First-principles data

ordered Mg0.5Hg0.5SiAs2 (I-4, no. 82) was studied in r2SCAN, where its c13 equals 53.94 GPa, its c33 equals 87.17 GPa, its c44 equals 46.15 GPa, its Poisson's ratio (Voigt–Reuss–Hill average) equals 0.286, its polycrystalline P-wave velocity equals 4.701 km/s and its transverse sound velocity v_t of the polycrystalline aggregate equals 2.574 km/s. Ti2RhNi (P4/mmm, no. 123) was studied in PBEsol, where its c13 equals 170.6 GPa, its c33 equals 241.4 GPa, its c44 equals 56.33 GPa, its Poisson's ratio (Voigt–Reuss–Hill average) equals 0.381, its polycrystalline P-wave velocity equals 5.788 km/s and its transverse sound velocity v_t of the polycrystalline aggregate equals 2.538 km/s. ZrCuAl2 (P4/mmm) was studied in HISS, where its c13 equals 72.74 GPa, its c33 equals 201.0 GPa, its c44 equals 100.5 GPa, its Poisson's ratio (Voigt–Reuss–Hill average) equals 0.219, its polycrystalline P-wave velocity equals 6.510 km/s and its transverse sound velocity v_t of the polycrystalline aggregate equals 3.906 km/s. In3Al2P4As (R3m) was studied in PBEsol, where its c13 equals 39.83 GPa, its c33 equals 135.9 GPa, its c44 equals 30.99 GPa, its Poisson's ratio (Voigt–Reuss–Hill average) equals 0.286, its Vickers hardness H_V from an empirical formula equals 5.360 GPa and its polycrystalline P-wave velocity equals 5.339 km/s.